compound  system  theory  remark  principal value of A(⁵⁵Mn) with the smallest absolute value [MHz]  ⁵⁵Mn principal HFCC A_ii (intermediate in magnitude) [MHz]  largest-magnitude principal value of the ⁵⁵Mn hyperfine tensor [MHz]  core-polarisation part of the ⁵⁵Mn Fermi contact term [MHz]
gallium mononitride (GaN)  Si–Mn defect pair (Si_{Ga}–Mn_{Ga}), charge 0, spin 5/2, about Cs symmetry, nucleus: Mn with 4 N at 2.07 to 2.13 Å, part of the defect and with the most spin  HSE06  transition-metal guests' couplings missed their lab check; the orbital term is left out, and may be large  -107  -107  -110  -225